Calculated properties

Calculations on the reaction Al(CH3)2* + H* → AlCH3* + CH4(g) (elimination from an adsorbed fragment; the group's CH3 leaves with the other site's H) at two bonded surface atoms (In-H and N-Al(CH3)2) on otherwise clean InN(10-10) (1.61 nm² cell) with r²SCAN+rVV10 (remark: not checked against measurements; the surface rearranged as it relaxed) yield an energy of desorption of the gaseous product of 0.24 eV.
Calculations on the band of the symmetric Ru-F stretch of F bonded to three Ru (2 modes per cell) at the reacting site before the step WF4* → WF3* + F* (earlier: WF6 dissociates at its bond to F, then the fragment gives F to the face) on clean (0001) surface of ruthenium (slab model with a cell area of 1.0 nm²) with rev-vdW-DF2 (remark: not checked against measurements) yield a surface-normal component of the infrared intensity per cell of 8.7 km/mol.
Calculations on Al(CH₃)₂Cl* → Al(CH₃)₂* + Cl* on Al-terminated Al₃Ti(110) with 17.1 Al/nm² preadsorbed (periodic surface cell of 1.4 square nanometres) with harmonic transition-state theory on RPBE//rev-vdW-DF2 (remark: may be too fast, as any rise to the separated fragments isn't counted) yield a log10(kf/s⁻¹) at 200 °C of 10.2, a log10(kf/s⁻¹) at 300 °C of 10.7, a log10(kf/s⁻¹) at 400 °C of 11.1 and a reactive sticking coefficient at 300 °C (log10) of -5.0.
With r²SCAN+rVV10//rev-vdW-DF2, we obtain for the reaction NiCl2* → NiCl* + Cl* on Ni/Si-terminated NiSi(111) precovered with 5.2 I per nm² (1.16 nm² cell) (remark: the same calculation in rev-vdW-DF2 missed its lab check on clean surfaces' barriers; the layer rearranges into a higher form than its reference, and a lower one may exist; it may split as it lands; the barrier may be too high, as the path starts above the reactants' lowest state; the saddle has no imaginary mode on a rigid slab; the saddle is mainly another motion than the bond's breaking) a transition-state energy relative to the adsorbed reactant of 0.47 eV.
Calculations on the reaction AsH2C(CH3)3(g) + Cl* → AsHC(CH3)3* + HCl(g) (exchange with a surface group; the molecule's H atom bonds to the surface group's Cl atom, and the rest of the molecule stays on the surface) at a surface In atom on otherwise clean InAs(110) (a neighbouring As bears H, 1.57 nm² cell) with r²SCAN+rVV10 (remark: not checked against measurements; a lower path may exist; no saddle was found; the barrier may be largely the molecule's release from another site) yield a transition-state energy relative to the adsorbed state of 1.81 eV.
With r²SCAN ΔSCF on HSE06 geometries, we obtain for a Si atom (bonded to 1 P at 2.29 Å and 3 Si at 2.35 to 2.40 Å; bonded to the added P; 1.8 Å into the Si0.5Ge0.5 from the Si0.5Ge0.5/SiO2 interface at the channel's upper face) at a Si dangling bond (backed by one Ge, one O and one Si) with P in place of the Si (charge 0; 0.5 Å into the Si0.5Ge0.5 from the Si0.5Ge0.5/SiO2 interface at the channel's upper face) in a stack of HfO2/SiO2 on Si0.5Ge0.5(001) strained to Si (remark: atoms' shifts narrowly missed their lab check; one small model of the interface; the alloy is an ordered stand-in; the frozen core made Si's shifts 12% too large in test molecules) a Si 2p core-level shift (CLS) referenced to the same atom in the defect-free cell of 0.25 eV.
Calculations on a pair made of a scandium-on-silicon substitution and a phosphorus-on-carbon substitution in 4H-CSi (ground-state configuration in each charge state) with r²SCAN (remark: not checked against measurements) yield a trap level Et − Ev (0/+1) of 0.11 eV, a d(ET − EV)/dp, +1/0 level of 3 meV/GPa and a d[EC − ε(+1/0)]/dP of -1 meV/GPa.
With PBEsol on r²SCAN geometries, we obtain for Sb_W substitutional defect in amorphous Ru₄₆W₂₈N₂₆ (sample mean, one value per site) (remark: not checked against measurements; a learned potential made the glass; some hops end in hardly any well; only 2 sites gave a value; sites were chosen for an easy hop of the host's atom) an activation barrier for a jump into an adjacent vacant W site of 1.19 eV.
Calculations on a pair made of a germanium-on-aluminum substitution and a carbon-on-aluminum substitution in α-Al₂O₃ (charge +1, spin 1/2, about C3 symmetry, nucleus: O with 4 Al at 1.84 to 1.97 Å, 2.57 Å from the atom with the most spin, mean of 3 alike) with DD-PBE0 on HSE06 geometries yield a ¹⁷O A_iso of -6.89 MHz, a ¹⁷O anisotropic hfi parameter (A∥ − a)/2 of -2.76 MHz, an electric quadrupole interaction constant eQV_zz/h of O-17 of 2.50 MHz and a Voronoi spin population of the atom of 0.017 electrons.
Calculations on an yttrium-on-tantalum substitution in NTa (No. 189) (most favorable crystallographically distinct site) with PBEsol on r²SCAN geometries (remark: not checked against measurements; may not be converged with the cell's size) yield a solution energy of Y relative to bulk Y and bulk Ta of -0.49 eV.
Calculations on Ru(cyclo[CCHCHCHCHCH]) adsorbed on Ru/Si-terminated CsCl-type RuSi(110) precovered with 14.4 Si per nm² (periodic surface cell of 0.97 square nanometres) with rev-vdW-DF2 (remark: the surface itself rearranges) yield a shortest interfacial Ru–Si bond, adsorbate Ru to surface Si of 2.32 Å, a shortest Ru-Ru bond length at the adsorbate/surface interface of 2.93 Å, a shortest interfacial C–Si bond, adsorbate C to surface Si of 1.90 Å, a maximum Ru-C bond length within the adsorbate of 2.52 Å and a r_max(C–C), adsorbate-internal bonds of 1.43 Å.
Calculations on the gas-phase reaction WF6 + Si(OH)(OSiH3)3 → W(OH)F5 + SiF(OSiH3)3 (second reactant: a molecular model of a lone silanol; surface modeled: silica) with transition-state theory with Eckart tunneling on ωB97M-V//ωB97X-D3(BJ) (remark: not checked against measurements; a lower saddle may exist) yield a log10 of the reaction efficiency k/k_coll at 100 °C in the high-pressure limit of -15.4, a log10 of the reaction efficiency k/k_coll at 200 °C in the high-pressure limit of -13.7, a log10 of the reaction efficiency k/k_coll at 300 °C in the high-pressure limit of -12.6 and a log10 of the reaction efficiency k/k_coll at 400 °C in the high-pressure limit of -11.8.